* CH₂CH* dissociation to CH₂C* + H* at the (111) surface of platinum: rev-vdW-DF2 length of the breaking C-H bond in the transition state 1.41 Å, ν‡ (magnitude of the imaginary frequency, fixed slab) 564 cm-1, transition-state net Bader charge of the adsorbate -0.07 e, ZPVE correction to the forward barrier height -0.11 eV
* CH₃CH₂CH₃(a) → CH₃CH₂CH₂(a) + H(a) on the Si-terminated (111) face of CoSi₂: rev-vdW-DF2 length of the breaking C-H bond in the transition state 1.45 Å, ν‡ (magnitude of the imaginary frequency, fixed slab) 1210 cm-1, transition-state net Bader charge of the adsorbate -0.27 e, ZPVE correction to the forward barrier height -0.15 eV
* cyclo[CH(O)CHCH₂CHCHCH]* + O* → cyclo[CCH(O)CHCHCHCH₂]* + OH* on Rh(211): rev-vdW-DF2 length of the breaking C-H bond in the transition state 1.51 Å, length of the forming H-O bond in the transition state 1.18 Å, ν‡ (magnitude of the imaginary frequency, fixed slab) 1473 cm-1, transition-state net Bader charge of the adsorbate -1.14 e, ZPVE correction to the forward barrier height -0.19 eV
* CH₃CHCHCH₂* dissociation to CH₂CHCHCH₂* + H* at the (101̄5) surface of ruthenium: rev-vdW-DF2 length of the breaking C-H bond in the transition state 1.39 Å, ν‡ (magnitude of the imaginary frequency, fixed slab) 653 cm-1, transition-state net Bader charge of the adsorbate -0.33 e, ZPVE correction to the forward barrier height -0.12 eV
* the reaction CHCHCHCHCHC* → CHCHCCHCHC* + H* on Ni(111): rev-vdW-DF2 length of the breaking C-H bond in the transition state 1.60 Å, ν‡ (magnitude of the imaginary frequency, fixed slab) 898 cm-1, transition-state net Bader charge of the adsorbate -1.08 e, ZPVE correction to the forward barrier height -0.18 eV
* reaction Mo((CH3)3CN)2(N(CH3)2)2* → Mo((CH3)3CN)2(CH3NCH2)(N(CH3)2)* + H* on Mo(110) precovered with 4.6 O per nm², lateral cell area: 1.75 nm²: rev-vdW-DF2 length of the breaking C-H bond in the transition state 1.62 Å, ν‡ (magnitude of the imaginary frequency, fixed slab) 868 cm-1, transition-state net Bader charge of the adsorbate -1.59 e, ZPVE correction to the forward barrier height -0.15 eV
* surface reaction C₂H₄* + O* ⟶ CH₂CH* + OH* on the Ir(211) slab: rev-vdW-DF2 length of the breaking C-H bond in the transition state 1.53 Å, length of the forming H-O bond in the transition state 1.34 Å, ν‡ (magnitude of the imaginary frequency, fixed slab) 1648 cm-1, transition-state net Bader charge of the adsorbate -0.71 e, ZPVE correction to the forward barrier height -0.15 eV
* the reaction cyclo[CH2CH2CH2CHCH]* → cyclo[CH2CH2CHCHCH]* + H* on Si-terminated TiSi(210) (axes b < c < a): rev-vdW-DF2 length of the breaking C-H bond in the transition state 1.70 Å, ν‡ (magnitude of the imaginary frequency, fixed slab) 744 cm-1, transition-state net Bader charge of the adsorbate -0.87 e, ZPVE correction to the forward barrier height -0.18 eV
* conversion of the ring species cyclo[CH₂CHCHCHCHCHCHCH]* to cyclo[CCHCH₂CHCHCHCHCH]* with release of H* onto Cu(111): rev-vdW-DF2 length of the breaking C-H bond in the transition state 1.95 Å, ν‡ (magnitude of the imaginary frequency, fixed slab) 880 cm-1, transition-state net Bader charge of the adsorbate -0.64 e, ZPVE correction to the forward barrier height -0.22 eV
* loss of one H atom from adsorbed C₂H₆ to the Al/Sc-terminated Al₃Sc(111) surface, leaving C₂H₅* and H*: rev-vdW-DF2 length of the breaking C-H bond in the transition state 1.62 Å, ν‡ (magnitude of the imaginary frequency, fixed slab) 1062 cm-1, transition-state net Bader charge of the adsorbate -0.85 e, ZPVE correction to the forward barrier height -0.20 eV
* CH₂NC* dissociation to CHNC* + H* at the (0001) surface of cobalt: rev-vdW-DF2 length of the breaking C-H bond in the transition state 1.62 Å, ν‡ (magnitude of the imaginary frequency, fixed slab) 821 cm-1, transition-state net Bader charge of the adsorbate -0.90 e, ZPVE correction to the forward barrier height -0.18 eV
* CH₂NH₂(a) → CHNH₂(a) + H(a) on the Al-terminated (110) face of Al₃Ta: rev-vdW-DF2 length of the breaking C-H bond in the transition state 1.69 Å, ν‡ (magnitude of the imaginary frequency, fixed slab) 841 cm-1, transition-state net Bader charge of the adsorbate -1.58 e, ZPVE correction to the forward barrier height -0.18 eV
* reaction Ti(CH3)2Cp2* → Ti(cyclo[CCHCHCHCH])(CH3)2(Cp)* + H* on Si-terminated C54-TiSi2(111): rev-vdW-DF2 length of the breaking C-H bond in the transition state 1.55 Å, ν‡ (magnitude of the imaginary frequency, fixed slab) 846 cm-1, transition-state net Bader charge of the adsorbate -0.92 e, ZPVE correction to the forward barrier height -0.12 eV
* reaction Ru(chd)(CO)3* → Ru(cyclo[CH2CHCHCHCHCH])(CO)3* + H* on Ru/Si-terminated CsCl-type RuSi(110), chd: 1,3-cyclohexadiene: rev-vdW-DF2 (remark: the barrier may be too low, as DFT didn't follow the whole path) length of the breaking C-H bond in the transition state 2.14 Å, ν‡ (magnitude of the imaginary frequency, fixed slab) 106 cm-1, transition-state net Bader charge of the adsorbate 0.31 e, ZPVE correction to the forward barrier height -0.13 eV
* surface reaction CHNH₂* → CNH₂* + H* on the Si-terminated IrSi(011) surface (axes b < a < c): rev-vdW-DF2 length of the breaking C-H bond in the transition state 1.51 Å, ν‡ (magnitude of the imaginary frequency, fixed slab) 726 cm-1, transition-state net Bader charge of the adsorbate 0.03 e, ZPVE correction to the forward barrier height -0.17 eV
* the reaction Ru(acac)2(CO)2* → Ru(CH3C(O)CC(CH3)O)(acac)(CO)2* + H* on Al-terminated RuAl(100), acac: acetylacetonate: rev-vdW-DF2 length of the breaking C-H bond in the transition state 1.55 Å, ν‡ (magnitude of the imaginary frequency, fixed slab) 1124 cm-1, transition-state net Bader charge of the adsorbate -3.87 e, ZPVE correction to the forward barrier height -0.20 eV